Simulation summary

InGaZnO4 (space group P2/m), Si on Ga's site next to a vacancy of Ga, Ga and Zn ordered in rows, charge -1, spin 1/2, about C1 symmetry
functional: HSE06 hybrid DFT
remark: this charge is never the stable one
total spin-up minus spin-down population of the Ga atoms: -0.01 electrons
total spin-up minus spin-down population of the In atoms: 0.00 electrons
total spin-up minus spin-down population of the O atoms: 0.99 electrons
total spin-up minus spin-down population of the Si atoms: 0.00 electrons
total spin-up minus spin-down population of the Zn atoms: 0.02 electrons

gallium nitride, Ga monovacancy next to Mg replacing Ga (V_Ga–Mg_Ga), charge -1, spin 3/2, about C1 symmetry
functional: PBEsol on HSE06 geometries
total spin-up minus spin-down population of the Ga atoms: 0.02 electrons
total spin-up minus spin-down population of the Mg atoms: 0.00 electrons
total spin-up minus spin-down population of the N atoms: 2.98 electrons

beta-gallium oxide (space group C2/m, no. 12), P replacing O (P_O), charge 0, spin 1/2, on the O site with 3 Ga at a mean 1.91 Å, about Cs symmetry
functional: HSE06 hybrid DFT
remark: this charge is never the stable one
total spin-up minus spin-down population of the Ga atoms: 0.08 electrons
total spin-up minus spin-down population of the O atoms: 0.26 electrons
total spin-up minus spin-down population of the P atoms: 0.67 electrons

gallium phosphide, Ga monovacancy (V_Ga), charge -2, spin 1/2, about C3v symmetry
functional: PBEsol on HSE06 geometries
total spin-up minus spin-down population of the Ga atoms: 0.12 electrons
total spin-up minus spin-down population of the P atoms: 0.89 electrons

silicon, vacancy next to a substitutional Ga impurity (V_Si–Ga_Si), charge -1, spin 1, about C3v symmetry
functional: PBEsol on HSE06 geometries
total spin-up minus spin-down population of the Ga atoms: 0.01 electrons
total spin-up minus spin-down population of the Si atoms: 1.99 electrons

quartz (silica) (space group P3_221, no. 154), H interstitial next to Ga replacing Si (H_i–Ga_Si), charge +1, spin 1/2, about C1 symmetry
functional: r²SCAN on HSE06 geometries
remark: HSE06, which gave the structure, may spread the hole too far
total spin-up minus spin-down population of the Ga atoms: -0.01 electrons
total spin-up minus spin-down population of the H atoms: 0.00 electrons
total spin-up minus spin-down population of the O atoms: 1.03 electrons
total spin-up minus spin-down population of the Si atoms: -0.03 electrons

c-indium oxide, In monovacancy next to Ga replacing In (V_In–Ga_In), charge 0, spin 1/2, on the In site with 6 O at a mean 2.19 Å and the In site with 6 O at a mean 2.19 Å, about C1 symmetry
functional: DD-PBE0 on HSE06 geometries
total spin-up minus spin-down population of the Ga atoms: 0.00 electrons
total spin-up minus spin-down population of the In atoms: 0.00 electrons
total spin-up minus spin-down population of the O atoms: 1.00 electrons

wurtzite ZnO (space group P63mc), Ga on Zn's site next to a vacancy of Zn, charge +1, spin 1, about Cs symmetry
functional: r²SCAN on HSE06 geometries
total spin-up minus spin-down population of the Ga atoms: 0.00 electrons
total spin-up minus spin-down population of the O atoms: 1.83 electrons
total spin-up minus spin-down population of the Zn atoms: 0.17 electrons